Crystal, Symmetry, Method, Remark, Heat of formation [eV atom⁻¹], lab value
GeSi11, R3, GGA-PBEsol, doubtful: it includes the strain energy of another functional's geometry, 0.02, -
Ru2PtNiAl4, P4/mmm, MACE-MPA-0 (machine-learned potential), -, -0.80, -
N7 Sc5 Y2, #12, MACE-MPA-0 (machine-learned potential), -, -1.85, -
Hf2 N3 V1, #164, LAK, doubtful: it includes the strain energy of another functional's geometry, -1.53, -
Al1 Cr2 Cu1 Se6, #146, MACE-MPA-0 (machine-learned potential), -, -0.48, -
C2 Si1 Ti1, #187, r²SCAN, doubtful: it includes the strain energy of another functional's geometry, 0.19, -
Au1 Cu1 Te1, #63, TPSS, doubtful: it includes the strain energy of another functional's geometry, 0.16, -
CsTlCl3 (cesium thallium trichloride), #221, PBE+D3(BJ), -, -1.43, -
H2 Ni2 Th1, #191, LDA, -, -0.52, -
Sr2MnReO6, Fm-3m, vdW-DF-C09, doubtful: it includes the strain energy of another functional's geometry, -2.52, -
Bi2Te3-type diindium tritelluride, -, PBE+D3(BJ), -, -0.25, "In2Te3 (cubic, F-43m): formation enthalpy -191.6 kJ/mol (298 K)"
ordered TiSe0.5S0.5, #26, GGA-PBEsol, -, -1.36, -
Co1 Ni1 Ru1, #156, MACE-MPA-0 (machine-learned potential), -, 0.16, -
AlTaO4 (aluminium tantalate), #115, WC, doubtful: it includes the strain energy of another functional's geometry, -2.87, -
Y7GaN8, P-6m2, PET-OMAD-S (machine-learned potential), -, -1.53, -
HfZn2Ge, P4/mmm, GGA-PBEsol, -, -0.34, -